Computed values

With PBEsol ΔSCF on r2SCAN geometries, we obtain for Cu on Cd's site in zinc-blende CdTe (F-43m) (charge -1, atom: Cd with 4 Te at 2.82 to 2.86 Å, 4.5 Å from the defect) (remark: such values missed their lab check, which had only other elements) a core-level Cd 3d binding-energy shift (relative to the perfect crystal) of -0.29 eV.

Calculations on a complex of cadmium substituting for indium and a phosphorus vacancy defect in InP (charge 0, atom: Cd with 3 P at 2.49 Å, part of the defect) with HSE06 ΔSCF on r2SCAN geometries (remark: such values missed their lab check, which had only other elements; one k-point can split like atoms by about 0.3 eV) yield a core-level Cd 3d binding-energy shift (relative to Cd on In's site at charge -1) of 0.83 eV.